First-principles data

DFT-LDA gives Mg4ZnCdSe6 (P1) (remark: doubtful: it includes the strain energy of another functional's geometry) an enthalpy of mixing ΔH_mix from the Cc end members Mg2CdSe3 and Mg2ZnSe3 of 2.204 meV atom⁻¹.